First-principles data

Q: What does DFT (r2SCAN) give for ZrCo2RuB [P4/mmm]?
A: The unscreened plasma energy of the conduction electrons is 2.66 eV, the lowest principal unscreened plasma frequency is 2.16 eV, the lowest plasmon energy is 14.79 eV, the solar absorptance α_s (opaque) is 48 %, the daylight transmittance of a 10 nm film is 15 % and the bandwidth of hyperbolic dispersion is 0.00 eV.

Task: estimate the DFT (r2SCAN) result for Rh5Zn [No. 65].
Answer: zinc electric field gradient (V_zz) 0.28 ×10²¹ V/m², zinc electric field gradient (EFG) asymmetry parameter 0.74, magnitude of the Zn quadrupole coupling constant 0.833 MHz and highest Zn NQR frequency 0.230 MHz

Q: What does DFT (r2SCAN) give for GeLiO5V [No. 11]?
A: The ΔE(VB1–VB2) is 0.38 eV.

Q: What does hybrid DFT (HSE06) give for Ba3YGa2O8 [C2/m]?
A: The calculated minimum vertical gap between the valence and conduction bands is 2.78 eV.